DFT results

Calculations on a surface Ta atom (bonded to 10 Ta, and to F of the adsorbate; 0.1 Å above the adsorbate-free surface's top heavy atom; one of 6 alike) beside reacted WF6 (split into F4W (on Ta) and 2 × F (on Ta)) on uncovered (110) face of tantalum (adsorbed at a surface density of 0.81 × 10¹⁴ per cm²) with RPBE ΔSCF on r2SCAN+rVV10 geometries (remark: its lab check passed, but had no case like this; other products may be lower) yield a binding energy of the Ta 4f7/2 photoemission line (zero at the Fermi level, calibrated using one measured line) of 22.16 eV and a ΔE_B(Ta 4f7/2) relative to the substrate line of 0.60 eV.